DFT results

Si2CGe [R3m], +1.5% biaxial strain in the (0001) plane
functional: PET-OMat-S (machine-learned potential)
E_strained − E_unstrained: 4.539 meV/atom
average of the two in-plane principal stresses (tension taken as positive): 2.983 GPa

niobium phosphide NbP [No. 109], +2% biaxial (001) strain at constant perpendicular cell length
functional: MS2
E_strained − E_unstrained: 18.18 meV/atom
average of the two in-plane principal stresses (tension taken as positive): 9.141 GPa

WMoS2Se2 [No. 8], sheared by +3.6% between the [010] and [001] axes
functional: GFN1-xTB (tight binding)
remark: doubtful: it relaxed to a cell whose proportions differ from the given one's by over 8%
E_strained − E_unstrained: 5.042 meV/atom
shear stress σ_s: 2.509 GPa

GaAl2PAs2 [No. 156], -3.6% biaxial (0001) strain at constant perpendicular cell length
functional: PBEsol
E_strained − E_unstrained: 36.61 meV/atom
average of the two in-plane principal stresses (tension taken as positive): -7.984 GPa

molybdenum sulfide MoS2, two-dimensional structure, uniaxially strained by +3% along a shortest lattice vector, transverse dimensions unchanged
functional: non-SCC DFTB+LJ (tight binding)
E_strained − E_unstrained: 13.47 meV/atom
in-plane uniaxial stress (+ tensile, − compressive): 4.537 N/m

zinc-blende AlP, +1.2% isotropic strain within the (110) plane
functional: GFN1-xTB (tight binding)
E_strained − E_unstrained: 2.659 meV/atom
average of the two in-plane principal stresses (tension taken as positive): 1.623 GPa

zinc-blende InSb, [001] axis strained uniaxially by -0.5%
functional: PBE
E_strained − E_unstrained: 0.080 meV/atom
tension-positive uniaxial stress: -0.153 GPa

barium hafnium zirconium oxide Ba2HfZrO6 [No. 123], [001] axis strained uniaxially by +1.5%
functional: PET-MAD-S 1.6+D3(BJ) (machine-learned potential)
E_strained − E_unstrained: 2.943 meV/atom
tension-positive uniaxial stress: 4.205 GPa

HfSn3Se6S2, two-dimensional structure, biaxial strain ε_∥ = +0.75%
functional: PET-MAD-S 1.6+D3(BJ) (machine-learned potential)
E_strained − E_unstrained: 1.183 meV/atom
avg. in-plane σ_2D (tension > 0): 0.607 N/m

zirconium platinum sulfide ZrPtS4, two-dimensional structure, in-plane uniaxial ε = +1%, ⊥ shortest lattice translation
functional: SevenNet-0 (machine-learned potential)
E_strained − E_unstrained: 0.376 meV/atom
in-plane uniaxial stress (+ tensile, − compressive): 0.327 N/m

Ga2AlP2As [P3m1], -2% uniaxial strain along [1-100]
functional: GFN1-xTB (tight binding)
E_strained − E_unstrained: 2.480 meV/atom
tension-positive uniaxial stress: -1.841 GPa

orthorhombic MgSiN2 [No. 33], -1% isotropic strain within the (010) plane
functional: MACE-MPA-0 (machine-learned potential)
E_strained − E_unstrained: 1.784 meV/atom
average of the two in-plane principal stresses (tension taken as positive): -2.622 GPa

cadmium zinc oxide CdZnO2 [No. 115], [100] axis strained uniaxially by +0.75%
functional: PBE
E_strained − E_unstrained: 0.182 meV/atom
tension-positive uniaxial stress: 0.596 GPa

PTaO4 [No. 65], [010] axis strained uniaxially by +3%
functional: PET-OMAD-S (machine-learned potential)
E_strained − E_unstrained: 16.77 meV/atom
tension-positive uniaxial stress: 18.27 GPa

hafnium zirconium oxide Hf3ZrO8 [No. 111], [001] axis strained uniaxially by +1%
functional: LDA
E_strained − E_unstrained: 1.010 meV/atom
tension-positive uniaxial stress: 3.437 GPa

ScNb3 intermetallic [No. 10], [100] axis strained uniaxially by -3%
functional: PBEsol
remark: doubtful
E_strained − E_unstrained: 3.643 meV/atom